First-principles data

Bi3AgPt4Ba2 (space group P-4m2, tetragonal) / r²SCAN+rVV10 / mean atoms-in-molecules (AIM) basin volume for Ba 26.0 Å³ / mean atoms-in-molecules (AIM) basin volume for Pt 26.1 Å³ / mean atoms-in-molecules (AIM) basin volume for Ag 20.3 Å³ / mean atoms-in-molecules (AIM) basin volume for Bi 24.6 Å³
Ni2Ca3Ge3 (space group Cmcm, orthorhombic) / r²SCAN / mean atoms-in-molecules (AIM) basin volume for Ca 14.0 Å³ / mean atoms-in-molecules (AIM) basin volume for Ni 18.3 Å³ / mean atoms-in-molecules (AIM) basin volume for Ge 26.6 Å³
Al5RhSr (space group P4/mmm, tetragonal) / r²SCAN / mean atoms-in-molecules (AIM) basin volume for Sr 16.8 Å³ / mean atoms-in-molecules (AIM) basin volume for Rh 37.4 Å³ / mean atoms-in-molecules (AIM) basin volume for Al 16.2 Å³
PdIrMg2 (space group P4/mmm, tetragonal) / r²SCAN / mean atoms-in-molecules (AIM) basin volume for Mg 5.1 Å³ / mean atoms-in-molecules (AIM) basin volume for Ir 26.4 Å³ / mean atoms-in-molecules (AIM) basin volume for Pd 24.1 Å³
SnCo2La4 (space group Cc, monoclinic) / r²SCAN / mean atoms-in-molecules (AIM) basin volume for La 25.9 Å³ / mean atoms-in-molecules (AIM) basin volume for Co 24.4 Å³ / mean atoms-in-molecules (AIM) basin volume for Sn 37.6 Å³
AlNiZr (space group Pnma, orthorhombic) / r²SCAN / mean atoms-in-molecules (AIM) basin volume for Zr 14.7 Å³ / mean atoms-in-molecules (AIM) basin volume for Ni 23.3 Å³ / mean atoms-in-molecules (AIM) basin volume for Al 9.8 Å³
Fe8WZr3 (space group R3m, rhombohedral) / r²SCAN / mean atoms-in-molecules (AIM) basin volume for Zr 13.9 Å³ / mean atoms-in-molecules (AIM) basin volume for W 19.6 Å³ / mean atoms-in-molecules (AIM) basin volume for Fe 13.9 Å³
PdTbAs (space group Pnma, orthorhombic) / r²SCAN / mean atoms-in-molecules (AIM) basin volume for Tb 16.4 Å³ / mean atoms-in-molecules (AIM) basin volume for Pd 19.5 Å³ / mean atoms-in-molecules (AIM) basin volume for As 22.0 Å³
TiNi6Zn3 (space group P21/m) / r²SCAN / mean atoms-in-molecules (AIM) basin volume for Ti 9.2 Å³ / mean atoms-in-molecules (AIM) basin volume for Ni 12.2 Å³ / mean atoms-in-molecules (AIM) basin volume for Zn 11.1 Å³
Nb3K2Cl9 (space group C2/m, monoclinic) / r²SCAN+rVV10 / mean atoms-in-molecules (AIM) basin volume for K 21.4 Å³ / mean atoms-in-molecules (AIM) basin volume for Nb 13.8 Å³ / mean atoms-in-molecules (AIM) basin volume for Cl 29.2 Å³
InAg4Y5 (space group P4/mmm, tetragonal) / r²SCAN / mean atoms-in-molecules (AIM) basin volume for Y 17.4 Å³ / mean atoms-in-molecules (AIM) basin volume for Ag 30.5 Å³ / mean atoms-in-molecules (AIM) basin volume for In 34.6 Å³
Pt7Ru (space group Fm-3m, cubic) / r²SCAN / mean atoms-in-molecules (AIM) basin volume for Ru 13.4 Å³ / mean atoms-in-molecules (AIM) basin volume for Pt 15.4 Å³